Task: estimate the r2SCAN with half a core hole result for an O atom (of a hydroxyl; neighbours In at 2.15 Å (which has 5 O), In at 2.18 Å (6 O), In at 2.43 Å (7 O); H at 0.978 Å; 0.98 Å from the defect) at interstitial H (charge +1; as a hydroxyl; nearest metals In at 2.6 Å, In at 2.7 Å, In at 2.8 Å, Ga at 2.8 Å and Zn at 2.9 Å) in amorphous InGaZnO4 (cooled at 270 K/ps) (1 eV broadening, energy scale calibrated to ZnO's measured peak) (remark: not checked against measurements; a learned potential made the glass; includes a lasting rearrangement of the glass).
Answer: peak absorption cross section at the oxygen K edge (1st peak out of 3) 0.71 Mb, oxygen K-edge photoabsorption cross section at peak 2 of 3 1.07 Mb and absolute height of the 3rd of 3 oxygen K-edge absorption peaks 1.27 Mb